According to r²SCAN+rVV10 with HSE06 band edges, a N atom occupying a Se lattice site in ScPSe3S (P-1) (Wyckoff position 2i (0.12, 0.54, 0.79)) has a full width at half maximum of the emission band at 300 K for electron capture at charge 0 of 0.38 eV.
At the r²SCAN with HSE06 band edges level, a Cr atom occupying a Cu lattice site in chalcopyrite CuAlSe2 (I-42d) shows a full width at half maximum of the emission band at 300 K for electron capture at charge +1 of 0.23 eV.
According to r²SCAN with HSE06 band edges, a Ni atom occupying a Hf lattice site in Hf2(CN2)N2 (P-3m1) has a full width at half maximum of the emission band at 300 K for electron capture at charge -1 of 0.50 eV.
At the r²SCAN with HSE06 band edges level, a S-on-Cd antisite in Mg4CdS5 (I-4m2) shows a 300 K emission peak width (FWHM) for capture of a VBM hole by the -1 charge state of 0.56 eV.